- underdense amorphous InGaZnO4 of density 4.75 g/cm³, Zn atom (bonded to 4 O; 2.97 Å from the defect) at an O vacancy (charge 0; the missing O was bonded to 2 In and 1 Ga; nearest metals In at 1.5 Å, Ga at 1.9 Å, Zn at 3.0 Å, In at 3.1 Å and Ga at 3.4 Å): r²SCAN (remark: not checked against measurements; a learned potential made the glass; includes a lasting rearrangement of the glass; with the core hole its sign may differ) initial-state Zn 1s binding energy relative to the average for zinc in the defect-free film -0.47 eV, change in the atom's initial-state Zn 1s binding energy on introducing the defect 0.10 eV